Calculated properties

tetragonal AgZnPS4 in I-4; PBEsol; frequency of the lowest Γ-point optical mode (negative values denote imaginary frequencies): 54.30 1/cm; average high-frequency dielectric constant: 6.208; mean long-wavelength refractive index: 2.491; signed birefringence (nε − nω): 0.036
CrBr2 in P42/mnm, (001) surface, 7.5 Å film; vdW-DF-cx; electron affinity (EA): 5.1 eV
monoclinic LiSnBr3(010) surface in P21/m, 6.5 Å film; HISS (remark: doubtful: it includes the strain energy of another functional's geometry); specific surface energy: 0.2 J/m2
triclinic Pd2Au8InSn in P-1; r2SCAN; atomic volume: 18 A^3/atom
Ti2ZnN MAX phase; HSEsol; electronic density of states near the Fermi level (within about 0.4 eV): 0.346 states/eV per atom
trigonal PbMn2Cl6(11-20) surface in P-31m, 6.4 Å film; r2SCAN; specific surface energy: 0.2 J/m2
tetragonal SrPdTe in I41md; PBEsol; Hill shear modulus: 22.83 GPa; aggregate Young's modulus Y (VRH): 61.15 GPa; elastic stiffness c11: 93.00 GPa; elastic stiffness c12: 35.83 GPa; elastic stiffness c13: 49.08 GPa; elastic stiffness c33: 129.3 GPa
rhombohedral Ta2VC2 in R-3m; r2SCAN; E_f: -0.7 eV atom⁻¹
orthorhombic Ir5Rh in Amm2; BLYP; electronic density of states near the Fermi level (within about 0.2 eV): 1.224 states/eV per atom
sillimanite (Al2SiO5) in Pnma, H substituting for O (next to 1 Al and 1 Si), 1 in 20; PBEsol; M_tot per cell: 1 μ_B; max. atomic spin moment ms: 0.087 μ_B
rhombohedral HfNbVMoO6 in R3; r2SCAN; theoretical density: 7.346 g/cm3; avg. NN distance rNN: 2.074 angstrom; a: 5.331 angstrom; unit-cell edge length c: 14.17 angstrom; average bond length from V to its 6 closest atoms: 2.098 angstrom; average bond length from Nb to its 6 closest atoms: 2.152 angstrom
tetragonal Ti2Te in I4/mmm, neutral missing Te atom, 27-atom cell; r2SCAN; average displacement of first-nearest-neighbor atoms away from the defect site: 0.012 angstrom; maximum host-atom displacement Δr_max: 0.103 angstrom
tetragonal CaZn2AlSi in I-4m2; r2SCAN; electronic density of states near the Fermi level (within about 0.2 eV): 0.176 states/eV per atom
rhombohedral Th3Pt4 in R-3; PET-OMat-S (machine-learned potential); E_f: -1.2 eV atom⁻¹
IrCo3Si2 in Pmc21, neutral Co-on-Ir antisite, 24-atom cell, from the pure elements; r2SCAN+rVV10 (remark: doubtful: it includes the strain energy of another functional's geometry); E_form: 0.4 eV
hexagonal CeCuAl in P-62m; rev-vdW-DF2; magnetic moment: 0.2 Bohr magnetons per atom
tetragonal PtNi3CuAl3 in P4mm, Co substituting for Pt, 1 in 4; PBEsol; substitution energy E_sub: 1.1 eV
monoclinic TaMoCuAl8 in Cm, neutral missing Al atom (next to 8 Al, 2 Mo and 2 Ta), 33-atom cell, from the pure elements; PBEsol; E_form: 2.1 eV
orthorhombic Ti5Cu in Cmmm; SevenNet-0 (machine-learned potential); K0: 105 GPa
A15 V3Pd, Zn substituting for vanadium, 1 in 24; HSE06 (remark: doubtful: it includes the strain energy of another functional's geometry); substitution energy E_sub: 0.0 eV
hexagonal YNiSn(10-10) surface in P-62m, 18.7 Å film; r2SCAN+rVV10; vacuum work function: 3.4 eV
AgSbGa2S5, Sn substituting for Sb in a sheet, 1 in 4; LDA (remark: doubtful: it includes the strain energy of another functional's geometry); substitution energy E_sub: -0.6 eV
trigonal Hf3V2Se9Te in P3m1, neutral Te-on-vanadium antisite defect (next to 3 Se and 3 Te), 45-atom cell; PBEsol+DMFT; largest paramagnetic-state d-shell local moment at long times: 1.466 μ_B; largest unscreened (instantaneous) d-shell local moment: 2.262 μ_B
La2Rh3GaSi4 in P-4m2, neutral Si vacancy (site 1 of 3), 30-atom cell, from the pure elements; r2SCAN+SOC (remark: doubtful: it includes the strain energy of another functional's geometry); E_form: 1.9 eV